- Co3Ni2Si10 (P-1), Mn substituting for Ni, 1 in 4: PBE (remark: doubtful: it includes the strain energy of another functional's geometry) substitutional energy 1.2 eV
- Hf$_4$TiC$_2$N$_3$ (Cm), Ta dopant on a Hf site (site 2 of 4), 1 in 12: r²SCAN substitutional energy 0.6 eV